When the point defect V_Nb^{0} (site 4 of 6) in Nb13Au3 (Pmmm) (cell size N_atoms = 32) is calculated with r2SCAN+rVV10, the density of states within about 0.4 eV of the Fermi level is 0.991 states/eV per atom. When the (0 0 1) facet of LaCoO3 (Pnma) (8.1 Å thick film) is calculated with r2SCAN, the surface energy is 1.3 J/m². We ran r2SCAN+D3(BJ)-ATM on a vanadium-on-bismuth substitution in Bi4Si3O12 (I-43d) (substitution level 1/8) and found that its net spin moment of the cell is 2 μB and its largest spin moment on one atom is 1.495 μB. We ran DD-r2SCANH+SOC on Y2Sc3In3N8 (C2/m) and found that its computed widest gap near the Fermi level is 2.563 eV and its computed gap between filled and empty levels is 2.563 eV. When Cs2KHSe2O8 (C2/m) is calculated with LAK (remark: doubtful: it includes the strain energy of another functional's geometry), the energy of formation is -1.4 eV per atom. When B5PAs2Sb2 (Imm2) is calculated with PBEsol, the volume is 15 Å³ per atom. We ran optB88-vdW on the point defect V_Al^{0} (site 1 of 6) in TiNbW2Al12 (Pmmm) (pure-element reservoirs, 32-atom supercell) (remark: doubtful: it includes the strain energy of another functional's geometry) and found that its defect formation energy is 0.6 eV. When HfZrN2 (P-6m2) is calculated with MACE-MPA-0 (machine-learned potential), the lowest optical phonon at the zone centre (negative if imaginary) is 149.3 cm⁻¹. When the point defect Pd_Au in Mg2AuAg (Fm-3m) (substitution level 1/16) is calculated with r2SCAN, the lattice constant a is 6.552 Å, the mean distance from the doped site to its 8 nearest neighbours is 2.811 Å and the change in volume per atom is -0.218 %. We ran PBEsol on the point defect S_P (4-fold site) in RbZn4P3 (R-3m) (substitution level 1/12) and found that its substitution energy is -0.8 eV. We ran MS-B86bl on the point defect v_V^{0} in VZn3Ga3 (R-3m) (cell size N_atoms = 28) and found that its density of states within about 0.4 eV of the Fermi level is 0.367 states/eV per atom. When the point defect Ca_i^{0} in CaAg2SnS4 (I-42m) (cell size N_atoms = 32) is calculated with r2SCAN, the largest shift of a host atom is 1.915 Å. When Hf4C2SiGe (P-6m2) is calculated with HSE06 (remark: doubtful: it includes the strain energy of another functional's geometry), the energy of formation is -0.9 eV per atom. We ran HISS on the (110) surface of MgPd5Ag4 (P4/mmm) (4.5 Å film) and found that its density of states within about 0.2 eV of the Fermi level is 0.172 states/eV per atom. We ran HSE06 on Ru4Pt (P63/mmc) and found that its energy of formation is 0.0 eV per atom. When YNiIn2 (Cmcm) is calculated with LDA, the density of states within about 0.4 eV of the Fermi level is 0.496 states/eV per atom. When the point defect Al_Sn in Pd8AuSn2 (P-1) (substitution level 1/6) is calculated with r2SCAN, the lattice constant a is 4.102 Å, the lattice constant b is 6.474 Å, the lattice constant c is 7.307 Å, the mean distance from the doped site to its 12 nearest neighbours is 2.798 Å and the change in volume per atom is -1.219 %. When the (0 1 0) facet of HfTi2N2 (Immm) (4.1 Å thick film) is calculated with HSE06, the work function is 2.8 eV. When MgTi2C (R3m) is calculated with PBEsol, the density of states within about 0.4 eV of the Fermi level is 0.746 states/eV per atom. We ran N12 on TaB2 (I41/amd) (remark: doubtful: it includes the strain energy of another functional's geometry) and found that its energy of formation is -0.8 eV per atom. Measurements on TaB2 (P6/mmm) find a formation enthalpy of -50 kcal/mol, or -0.723 eV/atom (298 K). When Ba2Sr2SnS5 (Cm) is calculated with LDA (remark: doubtful: the cell and its end members may not have kept one structure), the energy of mixing from Sr4SnS5 and Ba4SnS5 in the I4/m structure is 10.82 meV/atom. When Fe5B2Si (I4/mcm) is calculated with r2SCAN+rVV10, the density of states within about 0.4 eV of the Fermi level is 0.534 states/eV per atom, the spin polarisation near the Fermi level is -41.75 % and the largest spin moment on one atom is 2.609 μB. We ran r2SCAN on the point defect V_Po^{0} in La2PoH4 (R-3m) (cell size N_atoms = 49) and found that its computed widest gap near the Fermi level is 1.427 eV and its computed gap between filled and empty levels is 0.426 eV. When Bi substituting for La in LaSbO4 (C2/c) (1 in 8) is calculated with PBEsol, the substitution energy is 5.9 eV.